Simulation summary

Q: What does DFT (PBEsol) give for Sr2NbTiO6 (space group P4/mmm) ((110) biaxial strain, ε = -3%) (remark: doubtful: the k-mesh, or the interpolation on it, may be too coarse)?
A: The DOS near E_F (about ±0.2 eV) is 0.182 states/eV per atom.

Task: estimate the DFT (PBEsol) result for NbWMo5 (space group Fmm2) (-0.8% uniaxial deformation along [001]).
Answer: DOS near E_F (about ±0.2 eV) 0.525 states/eV per atom, E_strain 1.097 meV/atom and uniaxial stress σ (positive in tension) -2.327 GPa

Task: estimate the RPBE result for ZrS2 (space group Fm-3m) (remark: doubtful).
Answer: DOS near E_F (about ±0.2 eV) 0.138 states/eV per atom

Task: estimate the DFT (PBEsol) result for CoNi2Fe2 (space group R3m).
Answer: DOS near E_F (about ±0.2 eV) 1.141 states/eV per atom, spin polarization near the Fermi level -56.62 % and maximum site-projected spin moment 2.430 μ_B